We ran PBEsol on As2 Au1 Ge1 (C2/m, monoclinic) (+3% biaxial strain parallel to (100)) and found that its average volume per atom is 21 Å3/atom.
We ran r2SCAN0 on sodium disulfide (NaS) (P-1, triclinic) (at the lattice parameters of NaSe) and found that its computed Eg (direct) is 3.710 eV.
We ran HSE06 on the titanium ruthenium silicide Ti2RuSi2 (Immm, orthorhombic) and found that its average volume per atom is 14 Å3/atom.
When BiTlSe3 (R3m) (on the lattice of BiInSe3) is calculated with r2SCANh, the computed Eg (direct) is 1.282 eV.
We ran r2SCAN on the Y-Pd-Rh compound Y2PdRh (P4/mmm, tetragonal) and found that its ρλ figure of merit for c-axis transport is 10.57 10⁻¹⁶ Ω m².
We ran PBEsol on the Ca-Mg-Li compound CaMgLi (I4mm, tetragonal) and found that its density of states within about 0.2 eV of the Fermi energy is 0.673 states/eV per atom, its average band velocity magnitude at EF is 4.648 10⁵ m/s, its G_VRH is 13.15 GPa, its Young's modulus (Voigt–Reuss–Hill average) is 32.95 GPa, its C11 is 31.87 GPa and its C12 is 17.08 GPa.
When the silver indium chloride AgInCl4 (I-4, tetragonal) (external pressure of 3 GPa) is calculated with HSE06 (remark: without LO-TO splitting), the highest-frequency Γ mode without LO–TO splitting is 326 cm^-1.
When B2 S6 Sn1 Ti1 (R-3, rhombohedral) (-0.5% biaxial strain parallel to (0001)) is calculated with PET-OMat-S (machine-learned potential), the strain energy is 0.317 meV atom⁻¹ and the ⟨σ∥⟩ (tension positive) is -0.468 GPa.
When the Hg-Au-Cu compound Hg5AuCu2 (I4/mmm, tetragonal) is calculated with r2SCAN+SOC, the enthalpy of formation is 0.2 eV/atom.
We ran HSE06 on the sodium silver iodide Na4AgI5 (Immm, orthorhombic) and found that its computed bandgap energy is 3.5 eV.
We ran SCAN+rVV10 on strontium metaphosphate (SrP2O6) (P-31m, trigonal) and found that its enthalpy of formation is -2.7 eV/atom. Experiment gives SrP2O6 (phase not stated) a formation enthalpy of -587.5 kcal/mol (derived from vapour pressure data, Knudsen effusion).
We ran HISS on the Cu-Zn-Al compound CuZn2Al6 (P-62m, hexagonal) and found that its wavenumber of the lowest-lying optical phonon at the Brillouin zone centre (negative if imaginary) is 78.74 cm^-1.
When Cs2CdTe2 (Ibam) is calculated with PBEsol, the average volume per atom is 44 Å3/atom.
When S1 Se1 Sn1 Sr1 (P4/mmm, tetragonal) is calculated with r2SCAN, the enthalpy of formation is -1.4 eV/atom.
When Al1 Br2 Cl4 Lu1 (P1, triclinic) is calculated with rVV10, the average volume per atom is 27 Å3/atom.
When As1 Br4 Sb3 Te4 (Cm, monoclinic) is calculated with rVV10, the average Br-site bond length (3 nearest neighbors) is 3.092 Å.
When Al2AsSb (I-42d) (+2.4% biaxial strain in the (001) plane, other dimensions held) is calculated with PET-MAD-S 1.6 (machine-learned potential), the strain energy is 11.74 meV atom⁻¹ and the ⟨σ∥⟩ (tension positive) is 2.884 GPa.
When KLuO2 (P63/mmc) is calculated with PBEsol, the directional harmonic mean hole mass ⟨1/mh*⟩⁻¹ is 1.215 m_0, the G_VRH is 56.45 GPa, the Young's modulus (Voigt–Reuss–Hill average) is 141.0 GPa, the C11 is 212.3 GPa and the C12 is 57.79 GPa.
When the Ti-Pt-Pd compound TiPt6Pd (P4/mmm, tetragonal) (external pressure of 10 GPa) is calculated with PET-OMAD-S (machine-learned potential), the wavenumber of the lowest-lying optical phonon at the Brillouin zone centre (negative if imaginary) is 94.91 cm^-1.
We ran WC on the Ti-Hf-Al compound Ti6HfAl (P-6m2, hexagonal) (-0.5% biaxial strain parallel to (0001)) and found that its density of states within about 0.2 eV of the Fermi energy is 0.926 states/eV per atom.
When C3 Nb1 Si1 W1 (P3m1, trigonal) is calculated with r2SCAN-L, the density of states within about 0.2 eV of the Fermi energy is 0.435 states/eV per atom.
We ran HSE06 on ordered Al0.75In0.25O (Amm2, orthorhombic) and found that its computed bandgap energy is 3.1 eV.
We ran AM05 on ordered Rb0.5K1.5S (P-4m2, tetragonal) (at the lattice parameters of CsK3S2) and found that its computed bandgap energy is 2.3 eV.
When the Co-Ni-Al compound Co2NiAl (P4/mmm, tetragonal) (-1% uniaxial strain parallel to [110]) is calculated with HSE06, the wavenumber of the lowest-lying optical phonon at the Brillouin zone centre (negative if imaginary) is 174.7 cm^-1.
We ran HSE06 on HfZr2C3 (P3m1) and found that its theoretical density is 6.787 g/cm3, its mean distance to the closest neighbouring atom is 2.187 Å, its unit-cell edge length a is 3.577 Å, its c is 8.764 Å and its average Zr-site bond length (4 nearest neighbors) is 2.194 Å.
When the iron gold fluoride FeAuF6 (R-3, rhombohedral) (-0.8% biaxial strain parallel to (10-10)) is calculated with r2SCAN, the largest atomic spin magnetic moment is 3.993 Bohr magnetons, the strain energy is 0.337 meV atom⁻¹ and the ⟨σ∥⟩ (tension positive) is -0.498 GPa.
We ran SOGGA11-X on 2H-silicon carbide (+0.5% uniaxial strain parallel to [11-20]) and found that its computed Eg (direct) is 6.992 eV. In experiments on unstrained SiC (3C, F-43m), the smallest direct gap is 6.0 eV (298 K).
We ran evGW0@r2SCAN on Al2SnSe (I-42d) and found that its computed Eg (direct) is 1.857 eV.
We ran optB88-vdW on Cd1 Pb1 Se1 Te1 (P3m1, trigonal) (remark: doubtful: it includes the strain energy of another functional's geometry) and found that its enthalpy of formation is -0.3 eV/atom.
We ran HSE06 on TiNbVBi (I4/mmm) and found that its wavenumber of the lowest-lying optical phonon at the Brillouin zone centre (negative if imaginary) is 83.83 cm^-1.
When the titanium aluminum nitride Ti2AlN (R-3m, rhombohedral) is calculated with r2SCAN, the phonon resistivity ρph perpendicular to c at T = 300 K is 21.91 uOhm cm, the ρc (phonon-limited, 300 K) is 23.10 uOhm cm, the λep is 0.313 and the mean free path le of conduction electrons at 300 K is 7.864 nm. Experiment gives Ti2AlN (MAX phase, P63/mmc) a resistivity of 35.002 μΩ cm (polycrystal, conductivity of a pellet). Experiment gives Ti2AlN (P63/mmc) a resistivity of 25 μΩ cm (300 K, residual resistivity ratio 8.6).
We ran PET-OMat-S (machine-learned potential) on the lutetium cobalt silicide LuCoSi (P4/nmm, tetragonal) and found that its wavenumber of the lowest-lying optical phonon at the Brillouin zone centre (negative if imaginary) is 100.2 cm^-1.